DFT results

monoclinic La₂Ir₂ZnPd [No. 12] by PET-OMAD-S (machine-learned potential) → ΘD (elastic) 225.7 K
monoclinic In₄GaAl₂N₇ [No. 8], neutral In vacancy (site 4 of 4), periodic cell with 28 atoms by DD-RSH-CAM → calculated maximum bandgap in the neighbourhood of the Fermi energy 1.645 eV, calculated occupied-unoccupied gap 1.645 eV, total magnetic moment per cell 3 μ_B, largest single-site spin moment (m_max) 0.745 μ_B
(001)-oriented cubic AuBiAs surface [No. 198], 6.6 Å thick film by r²SCAN → surface formation energy 0.44 J/m²
orthorhombic RbMg₂Hg₂As₃ [No. 47] by HSE06 → volume 26.7 Å^3/atom
Sn3S5Se [Cm] by rev-vdW-DF2 (remark: doubtful) → directionally averaged hole effective mass (harmonic mean) 0.628 m_0
monoclinic ScBiSb₂Te₆ [No. 8], neutral Sb vacancy (site 1 of 2), periodic cell with 30 atoms by PBEsol0 → calculated maximum bandgap in the neighbourhood of the Fermi energy 1.029 eV, calculated occupied-unoccupied gap 0.000 eV
rhombohedral Ga₃B₂P₃Sb₂ [No. 160] by r²SCAN → N(E) within ~0.2 eV of EF 0.101 states/eV per atom
(100)-oriented orthorhombic TiCo₂Al surface [No. 44], 4.6 Å thick film by PBEsol+SOC → N(E) within ~0.2 eV of EF 0.967 states/eV per atom, largest single-site spin moment (m_max) 0.967 μ_B, maximum absolute site-resolved orbital moment m_orb 0.078 μ_B